Simulation summary

amorphous InGaZnO4 of low density (5.24 g/cm³), In atom (bonded to 5 O; 2.57 Å from the defect) at interstitial H (charge +1; as a hydroxyl; nearest metals Ga at 2.4 Å, In at 2.6 Å, Zn at 3.2 Å, Zn at 3.4 Å and Ga at 3.8 Å)
functional: r²SCAN
remark: such values missed their lab check, which had only other elements; a learned potential made the glass; the structure isn't a minimum in HSE06
QCC C_Q for In-115: 94 MHz
asymmetry ηQ of the quadrupole coupling tensor: 0.38